crystal & space group & case & theory & remark & electron affinity [eV] \\
\hline
Tl$_2$HgGeTe$_4$(100) & I-42m & 12.5 Å film & LDA & - & 4.8 \\
Nb3TeI7 & P3m1 & sheet, 1 layer & HSE06+D3(BJ) & doubtful & 3.8 \\
BiSb$_3$Te$_6$(010) & P2$_1$/m & 4.3 Å film & HSE06 & - & 3.8 \\
SnBiSbTe$_4$ & - & 2D sheet & PBEsol & - & 4.3 \\
InGa$_2$Sb$_3$(010) & Cmc2$_1$ & 11.4 Å film & r2SCAN+D4+SOC & - & 4.1 \\
zinc metatitanate(010) & Cmc2$_1$ & 13.7 Å film & LDA & - & 4.1 \\
Bi$_2$S$_2$Se & - & neutral vacant selenium site in a sheet, 35-atom cell & LDA & - & 5.0 \\
TiGeTe$_4$ & Cmc2$_1$ & 2D sheet, 2 layers & HISS+SOC & - & 4.0 \\
Cd$_2$Hg$_3$S$_2$Te$_3$(11-20) & R3m & 4.4 Å film & HSE06 & - & 3.5 \\
CdSn$_2$I$_6$ & C2/m & 2D sheet, 2 layers & PBEsol+D3 & - & 4.0 \\
Sr$_2$SeBr$_2$ & - & sulfur atom occupying a bromine lattice site in a sheet, 1 in 14 & r2SCAN & doubtful & 6.1 \\
SnMoO4 & I41md & (110) surface, 4.7 Å film & PBEsol & not the ground state & 3.9 \\